At the r²SCAN level, tetragonal La5Ag [P4/mmm] shows an elastic stiffness constant C11 of 55.0 GPa, an elastic stiffness constant C12 of 9.2 GPa, an elastic stiffness constant C13 of 24.8 GPa, an elastic stiffness constant C33 of 46.3 GPa, an elastic stiffness constant C44 of 26.3 GPa and an elastic stiffness constant C66 of 8.4 GPa.